DFT results

formula & space group & method & avg. Fermi velocity v_F [10⁵ m/s] \\
\hline
L12 AgAu3 & Pm-3m & WC & 10.52 \\
Ag2Pb & Fm-3m & RPBE & 10.46 \\